{"formula": "Ir4As4Se3S", "sg": "R3, rhombohedral", "xc": "optB88-vdW", "calculated band-gap energy [eV]": 1.47}
{"formula": "Cd2HgZnSe4", "sg": "Cm, monoclinic", "xc": "DFT-PBEsol", "incompressibility [GPa]": 54}
{"formula": "Pd6CuAu2Zn3", "sg": "Cmmm, orthorhombic", "xc": "DFT-r2SCAN", "distance from Pd to its farthest first-shell neighbor [Å]": 3.142}
{"formula": "ZrV5O3", "sg": "P31m, trigonal", "xc": "DFT-r2SCAN", "remark": "without LO-TO splitting", "highest-frequency Γ mode without LO–TO splitting [cm^-1]": 562}